With ωB97M-V//ωB97X-D3(BJ), we obtain for the gas-phase dissociative electron attachment e⁻ + SiF3(dmae) → SiF3⁻ + dmae (dmae: 2-dimethylaminoethoxo) (remark: not checked against measurements) an Eth (thermochemical, 0 K) of 3.10 eV.

With r²SCAN, we obtain for S substituting for Ti at the coincidence interface of C54 TiSi2(001) with Ta-terminated WC-type TaN(0001) (one solute atom per 1.38 nm², matched at 7:19 surface cells, rotated by 4.2°, TaN strained by -1.2% and -1.8%, with a the shortest axis and c the longest) (remark: not checked against measurements; an idealized interface, with no sites tried inside the TaN; the host has moments that may be an artifact; the solute relaxes over 1 Å off that site) a solute segregation energy to the energetically preferred site from a substitutional site in bulk TiSi2 (negative if bound) of -3.06 eV.

Calculations on a substitutional oxygen atom in germanium (Ge) (at the measured lattice, charge -2, atom: O with 2 Ge at 1.82 to 1.83 Å, part of the defect) with HSE06 ΔSCF on r2SCAN geometries (remark: such values missed their lab check; one k-point can split like atoms by about 0.3 eV) yield an O 1s core-level binding energy shift relative to interstitial O in charge state 0 of -0.44 eV.

With r2SCAN+rVV10, we obtain for the reaction O-H* + ZnEt2 → O-ZnEt* + C2H6 (ZnEt2 = diethylzinc) at a full inhibitor layer of (dimethylamino)trimethylsilane (bound by SiMe3(NMe2) + H* → SiC3H9* + C2H7N; 2.8 per nm²), less one molecule per cell, on a-SiO2 with a surface OH coverage of 4.1 per nm² (1.45 nm² cell) (remark: one patch of a glass that a learned potential made; the slab has a lower form) a Bader net atomic charge of the reacting O at the saddle point of -1.49 e, a Bader net atomic charge of the reacting H at the saddle point of 0.46 e, a Bader net atomic charge of the reacting Zn at the saddle point of 0.95 e and a Bader net atomic charge of the reacting C at the saddle point of -0.41 e.

Calculations on the aqueous cleavage of the Si-O bond of Si(OSi(OH)3)2F-OSi(OH)3 (a cluster model of SiO2) by acid hydrolysis with H3O⁺ (3 further explicit waters, etchant at 1 mol/L, associative path) with r2SCAN-D4/SMD//B3LYP-D4 (remark: this method missed its lab check; probably too high, as the hydronium must stay beside the bond) yield a G_rel of the reactant complex (RC) at 25 °C, with the infinitely separated reactants set to zero of 17.4 kJ mol⁻¹, an activation free energy from the separated reactants to the first transition state (Si–O bond formation) at 25 °C of 76.0 kJ mol⁻¹, a ΔG of the first intermediate (adduct) vs. separated reactants at 25 °C of 73.1 kJ mol⁻¹, a Gibbs free energy change from the separated reactants to the second intermediate, an adduct, at 25 °C of 85.7 kJ mol⁻¹ and a relative Gibbs energy of the post-reaction complex (25 °C, separated reactants as zero) of 44.3 kJ mol⁻¹.

With ωB97M-V/SMD//B3LYP-D4 with 12 explicit outer waters, we obtain for the aqueous half-reaction [Ru(C3H4N2)(H2O)5]³⁺ + e⁻ ⇌ [Ru(C3H4N2)(H2O)5]²⁺ (ligand, in any protonation state: imidazole) (remark: the method's mean absolute error on like measurements is 0.19 V) a standard reduction potential E° versus the standard hydrogen electrode of 0.41 V.

With transition-state theory on RPBE with PBEsol's prefactor, we obtain for an isolated Ru adatom at the A step of stepped Ru(0001), the step having a square microfacet and Ag in every third edge site (remark: the same calculation in r2SCAN+rVV10 missed its lab check on barriers; the adatom is metastable, as it's lower once it enters or rearranges the surface; the added element's arrangement is assumed) a hop frequency per pathway on the terrace at 25 °C of 0.00084 s⁻¹, a hop frequency per pathway on the terrace at 100 °C of 1.1 s⁻¹, a hop frequency per pathway on the terrace at 250 °C of 4300 s⁻¹ and a hop frequency per pathway on the terrace at 400 °C of 410000 s⁻¹.

With LAK on r2SCAN geometries, we obtain for Si (Fd-3m) with Te on 0.781% of the Si sites (3.9×10²⁰ cm⁻³) (periodic array of neutral dopants, at the undoped r2SCAN lattice, no spin-orbit coupling) (remark: the same calculation in HSE06 missed its lab check) a theoretical Eg(doped) − Eg(undoped), taken between host-like band edges of -0.086 eV.

With r2SCAN+rVV10, we obtain for a stack of MoSe2, MoSe2 and WSe2 (bottom to top) in AbA BcB CaC stacking (sites lettered from the bottom, anions in capitals, strained to a common lattice) (remark: not checked against measurements) a distance between neighboring atomic planes at the interface of layers 1 and 2 from the bottom of 3.248 angstrom and a distance between neighboring atomic planes at the interface of layers 2 and 3 from the bottom of 3.264 angstrom.

Calculations on gaseous GaMe2(vinyl)⁺ (doublet, cation of: dimethyl(vinyl)gallium) with ωB97X-D3(BJ) yield a highest Hirshfeld spin population on one methyl ligand of 0.74 and a Hirshfeld α − β electron population of the CH=CH₂ ligand of 0.05.

Calculations on the process e⁻ + WCl3(OH) → WCl3 + OH⁻ (dissociative attachment, gas phase) with PBE0-D3(BJ)//ωB97X-D3(BJ) (remark: not checked against measurements) yield an Eth (thermochemical, 0 K) of 2.51 eV.

With r2SCAN + spin-orbit coupling, we obtain for Na3Hg2 (P42/mnm) (r2SCAN structure) a ρ₀λ product along a (constant mean free path approximation) of 40.5 ×10⁻¹⁶ Ω m², a (ρ₀λ)_c, constant mean free path of 21.7 ×10⁻¹⁶ Ω m² and a resistivity scaling figure of merit ρλ (constant-λ approximation, from orientation-averaged σ) of 31.4 ×10⁻¹⁶ Ω m².